First-principles data

SnTe<sub>2</sub> (Fd-3m, cubic) was studied in r2SCAN, where its computed band gap equals 0.00 eV. Within r2SCAN, MgScGe<sub>2</sub> (Amm2, orthorhombic) is found to have a density of states within about 0.2 eV of the Fermi level of 0.428 states/eV per atom and a mean Fermi velocity of 4.590 10⁵ m/s.